{"compound": "WSF4", "space_group": "I4mm", "method": "DFT-HSE06", "calculated E_g^dir [eV]": 4.75}
{"compound": "Li3HS", "space_group": "Pm-3m", "method": "DFT-HSE06", "calculated E_g^dir [eV]": 5.77}
{"compound": "BaPbLaF7", "space_group": "Imm2", "method": "DFT-r2SCAN", "calculated E_g^dir [eV]": 5.86}
{"compound": "sodium tellurate(IV) (Na2TeO3)", "space_group": "Cm", "method": "DFT-r2SCAN", "calculated E_g^dir [eV]": 3.58}
{"compound": "TaRhO4", "space_group": "I41md", "method": "DFT-HSE06", "calculated E_g^dir [eV]": 2.76}
{"compound": "CsPO2S", "space_group": "P21/c", "method": "DFT-HSE06", "calculated E_g^dir [eV]": 5.62}
{"compound": "GaK3P2", "space_group": "Ibam", "method": "DFT-HSE06", "calculated E_g^dir [eV]": 1.58}
{"compound": "ferroelectric potassium arsenate monobasic", "method": "DFT-r2SCAN", "calculated E_g^dir [eV]": 4.85}
{"compound": "BiBaLi", "space_group": "P63/mmc", "method": "DFT-HSE06", "calculated E_g^dir [eV]": 1.15}
{"compound": "lithium fluoride (LiF)", "space_group": "R3m", "lab value": "LiF (NaCl structure, Fm-3m): band gap 13.6 eV", "method": "DFT-HSE06", "calculated E_g^dir [eV]": 10.05}
{"compound": "CsCaN3Cl2", "space_group": "P2/m", "method": "DFT-HSE06", "calculated E_g^dir [eV]": 5.68}
{"compound": "SnHgRb2Se4", "space_group": "I-42m", "method": "DFT-r2SCAN", "calculated E_g^dir [eV]": 1.96}